formula	system	functional	remark	result
amorphous SiO2 with 4.1 OH per nm²	reaction C3H9OSi* + H* → C3H10OSi at a full inhibitor layer of hexamethyldisilazane (bound by SiMe3(NHSiMe3) + H* → SiC3H9* + SiC3H11N; 2.8 per nm²), 1.45 nm² cell	transition-state theory on r²SCAN+rVV10	this method missed its lab check on layers' densities and losses; one patch of a glass that a learned potential made; the slab has a lower form; with estimated vibrations	Arrhenius activation energy of desorption of the gaseous product (250 °C) 0.57 eV; log10 of the prefactor of desorption of the gaseous product in s⁻¹ (250 °C) 17.4; log10 of the rate constant of desorption of the gaseous product in s⁻¹ (250 °C) 11.9
amorphous HfO2 surface with an OH density of 6.7 nm⁻²	reaction [C4H4N]* + HfCp(NMe2)3 → NMe2* + [C4H4N]Hf(C5H5)(NMe2)2 (HfCp(NMe2)3 = (cyclopentadienyl)tris(dimethylamido)hafnium) at a full inhibitor layer of pyrrole (bound by pyrrole + OH* → C4H4N* + H2O; 3.3 per nm²), less one molecule per cell,, in-plane cell area 1.19 nm², pressure of the gas 10 Pa	transition-state theory on rev-vdW-DF2//r²SCAN+rVV10	not checked against measurements; one patch of a glass that a learned potential made; with estimated vibrations	Arrhenius activation energy of desorption of the gaseous product (250 °C) 0.99 eV; log10 of the rate constant of desorption of the gaseous product in s⁻¹ (250 °C) 10.8